DFT results

With r²SCAN, we obtain for BaMgZn<sub>4</sub>Al<sub>2</sub> in #166 a mean atoms-in-molecules (AIM) basin volume for Ba of 29.9 Å³, a mean atoms-in-molecules (AIM) basin volume for Mg of 6.3 Å³, a mean atoms-in-molecules (AIM) basin volume for Zn of 24.1 Å³ and a mean atoms-in-molecules (AIM) basin volume for Al of 16.9 Å³.
With r2SCAN+rVV10 shifted to the HSE06 gap, we obtain for AgN2HO6 in C2/c a zero-frequency electronic refractive index of 1.75, an optical dielectric constant of 3.07, an index of refraction at 589 nm of 1.79, an optical birefringence (λ → ∞) of 0.323, an optical birefringence at 589 nm of 0.353 and an Abbe number of 29.
With r2SCAN+rVV10, we obtain for C<sub>15</sub>H<sub>12</sub>F<sub>3</sub>N<sub>3</sub> in #2 an average C Bader charge of 0.28 e, an average H Bader charge of 0.06 e, an average N Bader charge of -0.96 e and an average F Bader charge of -0.67 e.
Calculations on Cr<sub>2</sub>RhN in #187 with r²SCAN yield a stiffness coefficient c<sub>11</sub> of 372 GPa, a stiffness coefficient c<sub>12</sub> of 96.2 GPa, a stiffness coefficient c<sub>13</sub> of 120 GPa, a stiffness coefficient c<sub>33</sub> of 467 GPa and a stiffness coefficient c<sub>44</sub> of 104 GPa.
With r²SCAN, we obtain for ScCuSi in #11 a reflectivity (450 nm) of 49 %, a reflectivity (550 nm) of 53 %, a reflectivity (633 nm) of 50 % and a reflectivity (650 nm) of 50 %.
Calculations on RbKNpBr<sub>6</sub> in #163 with r2SCAN+rVV10 yield a net spin moment of 0.33 Bohr magnetons per atom.
With r2SCAN+rVV10, we obtain for BaMgRuP in #129 a reflectivity (450 nm) of 35 %, a reflectivity (550 nm) of 41 %, a reflectivity (633 nm) of 49 % and a reflectivity (650 nm) of 49 %.
Calculations on Cs<sub>2</sub>KIrO<sub>6</sub> in #225 with r²SCAN yield a calculated bandgap energy of 0.74 eV.
With r²SCAN, we obtain for BaPd12Ge6 in R-3m an average Ba Bader charge of 1.41 e, an average Pd Bader charge of -0.31 e and an average Ge Bader charge of 0.39 e.
Calculations on LaCu<sub>2</sub>AlSi in #129 with r²SCAN yield a La 5d partial density of states at the Fermi level per eV per La atom of 0.72, a La 4f partial density of states at the Fermi level per eV per La atom of 0.075, a Cu 3d partial density of states at the Fermi level per eV per Cu atom of 0.13, an Al 3p partial density of states at the Fermi level per eV per Al atom of 0.40 and a Si 3p partial density of states at the Fermi level per eV per Si atom of 0.38.
Calculations on TiTaVIr in #216 with r²SCAN yield an Im ε<sub>inter</sub> at ħω = 0.5 eV of 47, an Im ε<sub>inter</sub> at ħω = 0.75 eV of 46, an Im ε<sub>inter</sub> at ħω = 1 eV of 37, an Im ε<sub>inter</sub> at ħω = 1.25 eV of 30, an Im ε<sub>inter</sub> at ħω = 1.5 eV of 33 and an Im ε<sub>inter</sub> at ħω = 2 eV of 32.
Calculations on Rb2FeBr4 in P-1 with r2SCAN+U+rVV10 yield a calculated smallest direct gap of 2.90 eV.
Calculations on Nb<sub>3</sub>VMn<sub>2</sub> in #123 with r²SCAN yield an unscreened Drude plasma energy of 5.49 eV, a smallest principal value of unscreened ħω_p of 4.61 eV, a lowest-energy plasmon of 10.98 eV, an opaque-surface solar absorptance α<sub>sol</sub> of 37 %, a T<sub>vis</sub> of a 10 nm film of 14 % and a hyperbolic bandwidth of 0.00 eV.
With r²SCAN, we obtain for Sc<sub>2</sub>TaRu<sub>3</sub> in #65 an unscreened Drude plasma energy of 5.23 eV, a smallest principal value of unscreened ħω_p of 4.67 eV, a lowest-energy plasmon of 12.16 eV, an opaque-surface solar absorptance α<sub>sol</sub> of 46 %, a T<sub>vis</sub> of a 10 nm film of 20 % and a hyperbolic bandwidth of 0.00 eV.
With r2SCAN+rVV10, we obtain for Li2AgI3 in Cc a calculated spin-orbit-corrected direct band-gap energy of 3.25 eV.
Calculations on Rb2KPa3S8 in R3m with r2SCAN+rVV10 yield a size of the spin moment per protactinium atom with spin-orbit interaction included of 0.51 μB and a spin contribution to the total magnetic moment with SOC of 1.77 μB per formula unit.